formula; space group; case; theory; atomic volume [Å³/atom]
PtHgF6; R-3; -; PET-OMat-S (machine-learned potential); 15.3
BeZnSe2; P-4m2; -; PBEsol; 19.6
Al5As4Sb; R3m; -; SevenNet-0 (machine-learned potential); 24.7
Li2CdI4; P-42m; ε_biax = -1.2% in the (001) plane; r²SCAN+D3(BJ)-ATM; 35.7
Zn2GeSiSb3P; P1; -; HSE06; 25.7
KYTe2; R-3m; -; PBEsol; 34.3
Al3AsSb2; P3m1; under 1 GPa pressure; PBEsol; 26.6
InGeGaTe3; Fmm2; -; PET-MAD-S 1.6 (machine-learned potential); 27.9